V₄ZnC₂S (P6̄m2), neutral C_S, 32-atom cell, from the pure elements; r2SCAN+rVV10; formation energy: 1.38 eV
Cd₂HgZn₃Te₆ (Pm), neutral V_Cd (site 1 of 2), 24-atom cell, from the pure elements; MACE-MPA-0 (machine-learned potential); formation energy: 1.58 eV
SrYGa (P4/nmm), neutral V_Y, 24-atom cell, from the pure elements; DFT-r2SCAN; formation energy: 2.44 eV
Sc₂AlSi₂ (Immm), neutral V_Al, 40-atom cell, from the pure elements; PET-OMat-S (machine-learned potential); formation energy: 1.43 eV
Au₄CuSn₃ (P6̄m2), neutral Cu_Sn (site 2 of 2), 32-atom cell, from the pure elements; rev-vdW-DF2 (remark: doubtful: it includes the strain energy of another functional's geometry); formation energy: 0.49 eV
ordered PbSe₀.₅Te₀.₅ (C2/m), neutral V_Se (site 1 of 2), 36-atom cell, from the pure elements; DFT-r2SCAN; formation energy: 2.64 eV
Mo₃IrPtAl₃ (R3), neutral Ir_Al, 32-atom cell, from the pure elements; PET-MAD-S 1.6 (machine-learned potential); formation energy: 0.38 eV
Fe9O10 (P-1), neutral O vacancy (site 3 of 5), 38-atom cell, Fe-rich; DFT-HSE06 (remark: not the ground state; doubtful: it includes the strain energy of another functional's geometry); formation energy: 0.61 eV